Calculated properties

Q: What does PBEsol give for a neutral Rh monovacancy (site 1 of 5) in AlCuRh₁₄ in No. 123 (32-atom cell, from the pure elements)?
A: The E_form is 1.94 eV.